InAl3SbAs3 in P3m1 was studied in GGA-PBEsol, where its lowest optical phonon at the zone centre (negative if imaginary) equals 40.07 cm⁻¹. triclinic AlPS₂TeSe in No. 1 (2/2 superlattice) was studied in GGA-PBEsol (remark: doubtful), where its static dielectric constant equals 10.8. Within rev-vdW-DF2, cubic Au₃VTe₄ in No. 215 is found to have a volume of 30.7 Å³ per atom. tetragonal Zr₂Au₃Ag in No. 99 was studied in PET-OMat-S (machine-learned potential) (remark: without LO-TO splitting), where its highest zone-center phonon equals 180 cm⁻¹. tetragonal Pd₈TeS in No. 81 ((001)-plane biaxial strain: -2.4%) was studied in GGA-PBEsol, where its volume equals 15.4 Å³ per atom. Within r2SCAN+SOC, orthorhombic CaMgNb₂B₈ in No. 71 is found to have a formation energy of -0.55 eV per atom. RuIr2Ag in P3m1 was studied in MACE-MPA-0 (machine-learned potential), where its bulk modulus equals 237 GPa. KAlO3 in P4mm was studied in GGA-PBEsol (remark: without LO-TO splitting), where its highest zone-center phonon equals 710 cm⁻¹.